Q: What does MACE-MPA-0 (machine-learned potential) give for TaNbN2 (P-6m2) (-1.2% biaxial strain in the (0001) plane)?
A: The energy difference ΔE with respect to the unstrained lattice is 8.042 meV atom⁻¹ and the ⟨σ_∥⟩ (tension positive) is -9.929 GPa.

Task: estimate the DFT (PBEsol) result for monoclinic potassium hexabromostannate(IV) ((001) plane strained biaxially by -1.5%).
Answer: energy difference ΔE with respect to the unstrained lattice 0.605 meV atom⁻¹ and ⟨σ_∥⟩ (tension positive) -0.169 GPa

Q: What does MACE-MPA-0 (machine-learned potential) give for a two-dimensional crystal of WTaTe₄ (biaxial in-plane strain ε = +1.5%)?
A: The energy difference ΔE with respect to the unstrained lattice is 4.621 meV atom⁻¹ and the avg. in-plane σ_2D (tension > 0) is 1.239 N/m.

Task: estimate the MACE-MPA-0 (machine-learned potential) result for La2Ni2Ga3Al (Amm2) (+3% biaxial strain in the (010) plane, other dimensions held).
Answer: energy difference ΔE with respect to the unstrained lattice 20.03 meV atom⁻¹ and ⟨σ_∥⟩ (tension positive) 4.939 GPa

Q: What does rev-vdW-DF2 give for Ge2SSe (Pmn21) (-1.5% biaxial strain in the (010) plane)?
A: The energy difference ΔE with respect to the unstrained lattice is 3.518 meV atom⁻¹ and the ⟨σ_∥⟩ (tension positive) is -1.645 GPa.

Task: estimate the PET-OMat-S (machine-learned potential) result for Mg2ZnO3 (P-3m1) (-1.6% biaxial strain in the (0001) plane).
Answer: energy difference ΔE with respect to the unstrained lattice 5.682 meV atom⁻¹ and ⟨σ_∥⟩ (tension positive) -5.943 GPa

Q: What does r2SCAN meta-GGA give for Sb₂O₅ (diantimony pentoxide) (P2₁/c, No. 14) ((100) plane strained biaxially by +1.6%)?
A: The energy difference ΔE with respect to the unstrained lattice is 5.947 meV atom⁻¹ and the ⟨σ_∥⟩ (tension positive) is 5.135 GPa.

Task: estimate the PET-OMAD-S (machine-learned potential) result for 3C-SiC (F-43m) (+2% biaxial strain in the (111) plane).
Answer: energy difference ΔE with respect to the unstrained lattice 13.88 meV atom⁻¹ and ⟨σ_∥⟩ (tension positive) 10.33 GPa

Q: What does PET-OMat-S (machine-learned potential) give for Pb₃ZrNb₂O₉ (Cmmm, No. 65) ((001) plane strained biaxially by +1.6%)?
A: The energy difference ΔE with respect to the unstrained lattice is 7.182 meV atom⁻¹ and the ⟨σ_∥⟩ (tension positive) is 4.890 GPa.

Task: estimate the MACE-MPA-0 (machine-learned potential) result for Zr₂InC MAX phase (P6₃/mmc, No. 194) ((0001) plane strained biaxially by -1.5%).
Answer: energy difference ΔE with respect to the unstrained lattice 7.177 meV atom⁻¹ and ⟨σ_∥⟩ (tension positive) -4.261 GPa

Task: estimate the GFN1-xTB (tight binding) result for In₃AlN₄ (C2/m, No. 12) (uniaxial [001] strain of +2%, laterally clamped).
Answer: energy difference ΔE with respect to the unstrained lattice 4.024 meV atom⁻¹ and longitudinal stress in uniaxial tension (+) or compression (−) 4.674 GPa

Task: estimate the MACE-MPA-0 (machine-learned potential) result for SrCaSTe (R3m) (-2% uniaxial strain along [0001]).
Answer: energy difference ΔE with respect to the unstrained lattice 1.947 meV atom⁻¹ and longitudinal stress in uniaxial tension (+) or compression (−) -1.025 GPa

Task: estimate the DFT (PBE) result for W₂CuAl₅ (P4/mmm, No. 123) ((110)-plane biaxial strain: +1.6%, cell clamped out of plane) (remark: doubtful: the result may have an error that comes from the set-up or the analysis).
Answer: energy difference ΔE with respect to the unstrained lattice 8.385 meV atom⁻¹

Q: What does PET-OMAD-S (machine-learned potential) give for a two-dimensional crystal of CdGeI₆ (biaxial in-plane strain ε = +1.6%)?
A: The energy difference ΔE with respect to the unstrained lattice is 1.512 meV atom⁻¹ and the avg. in-plane σ_2D (tension > 0) is 0.274 N/m.

Task: estimate the DFT (PBEsol) result for a two-dimensional crystal of GeS₂ (germanium(IV) sulfide) (biaxial in-plane strain ε = -0.8%).
Answer: energy difference ΔE with respect to the unstrained lattice 1.320 meV atom⁻¹ and avg. in-plane σ_2D (tension > 0) -0.630 N/m

Q: What does MACE-MPA-0 (machine-learned potential) give for TiSi2O6 (C2) (-2.4% uniaxial strain along [010])?
A: The energy difference ΔE with respect to the unstrained lattice is 1.862 meV atom⁻¹ and the longitudinal stress in uniaxial tension (+) or compression (−) is -1.662 GPa.

Q: What does PET-OMAD-S (machine-learned potential) give for Ta₂O₅ (tantalum(V) oxide) (Pmmn, No. 59) (uniaxially strained by -1.5% along [010]) (remark: doubtful)?
A: The energy difference ΔE with respect to the unstrained lattice is 2.454 meV atom⁻¹ and the longitudinal stress in uniaxial tension (+) or compression (−) is -3.660 GPa.

Task: estimate the PET-OMat-S (machine-learned potential) result for LaIr₃GeSi (P6/mmm, No. 191) ((0001) plane strained biaxially by -1.5%).
Answer: energy difference ΔE with respect to the unstrained lattice 8.205 meV atom⁻¹ and ⟨σ_∥⟩ (tension positive) -5.114 GPa

Q: What does PET-OMAD-S (machine-learned potential) give for Ti₃Nb₃Al₂C₄ (P3̄m1, No. 164) ((0001) plane strained biaxially by +2%)?
A: The energy difference ΔE with respect to the unstrained lattice is 10.32 meV atom⁻¹ and the ⟨σ_∥⟩ (tension positive) is 6.208 GPa.

Q: What does PET-OMat-S (machine-learned potential) give for TiNbCo₄ (Pmma, No. 51) ((010) plane strained biaxially by +1.6%)?
A: The energy difference ΔE with respect to the unstrained lattice is 7.027 meV atom⁻¹ and the ⟨σ_∥⟩ (tension positive) is 5.367 GPa.

Q: What does DFT (PBE) give for Na3LiZn2S4 (Imm2) (+2.4% uniaxial strain along [100], other dimensions held)?
A: The energy difference ΔE with respect to the unstrained lattice is 2.802 meV atom⁻¹ and the longitudinal stress in uniaxial tension (+) or compression (−) is 1.817 GPa.

Task: estimate the PET-OMat-S (machine-learned potential) result for HgS (mercuric sulfide) (P6₃mc, No. 186) (+2.25% [112̄0]/[11̄00] shear strain).
Answer: energy difference ΔE with respect to the unstrained lattice 0.633 meV atom⁻¹ and tangential stress 0.346 GPa

Task: estimate the MACE-MPA-0 (machine-learned potential) result for B2 ruthenium monoaluminide ((001) plane strained biaxially by -1.2%).
Answer: energy difference ΔE with respect to the unstrained lattice 5.030 meV atom⁻¹ and ⟨σ_∥⟩ (tension positive) -4.963 GPa

Q: What does SevenNet-0 (machine-learned potential) give for fluorite-type cobalt disilicide ((001) plane strained biaxially by -1%)?
A: The energy difference ΔE with respect to the unstrained lattice is 0.174 meV atom⁻¹ and the ⟨σ_∥⟩ (tension positive) is -0.255 GPa.

Task: estimate the PET-OMat-S (machine-learned potential) result for Al₃AsSb₂ (P3m1, No. 156) (uniaxially strained by +3% along [112̄0]).
Answer: energy difference ΔE with respect to the unstrained lattice 5.700 meV atom⁻¹ and longitudinal stress in uniaxial tension (+) or compression (−) 2.160 GPa

Task: estimate the DFT (PBE) result for a two-dimensional crystal of BiSbSe₂Te (biaxial in-plane strain ε = +3%).
Answer: energy difference ΔE with respect to the unstrained lattice 12.10 meV atom⁻¹ and avg. in-plane σ_2D (tension > 0) 2.078 N/m

Q: What does CHGNet 0.3.0 (machine-learned potential) give for rutile hafnium dioxide (P4₂/mnm, No. 136) (uniaxially strained by -2% along [100])?
A: The energy difference ΔE with respect to the unstrained lattice is 1.886 meV atom⁻¹ and the longitudinal stress in uniaxial tension (+) or compression (−) is -2.305 GPa.

Q: What does GFN1-xTB (tight binding) give for SiGe (P63mc) (+3% shear strain between [11-20] and [1-100])?
A: The energy difference ΔE with respect to the unstrained lattice is 2.487 meV atom⁻¹ and the tangential stress is 1.141 GPa.

Q: What does CHGNet 0.3.0 (machine-learned potential) give for RuCoPtSi₆ (Imm2, No. 44) ((100)-plane biaxial strain: +1%, cell clamped out of plane) (remark: doubtful: it relaxed to a cell whose proportions differ from the given one's by over 8%)?
A: The energy difference ΔE with respect to the unstrained lattice is 3.393 meV atom⁻¹ and the ⟨σ_∥⟩ (tension positive) is 3.635 GPa.

Task: estimate the GFN1-xTB (tight binding) result for Sn5SiGe6 (P3m1) (+3% biaxial strain in the (11-20) plane, other dimensions held).
Answer: energy difference ΔE with respect to the unstrained lattice 20.88 meV atom⁻¹ and ⟨σ_∥⟩ (tension positive) 3.753 GPa

Task: estimate the SevenNet-0+D3(BJ) (machine-learned potential) result for CsPbBr2Cl (P4/mmm) (-0.8% biaxial strain in the (100) plane).
Answer: energy difference ΔE with respect to the unstrained lattice 0.897 meV atom⁻¹ and ⟨σ_∥⟩ (tension positive) -0.459 GPa

Task: estimate the DFT (PBEsol) result for In₇P₆As (R3m, No. 160) ((0001)-plane biaxial strain: +1.6%, cell clamped out of plane).
Answer: energy difference ΔE with respect to the unstrained lattice 6.156 meV atom⁻¹ and ⟨σ_∥⟩ (tension positive) 2.334 GPa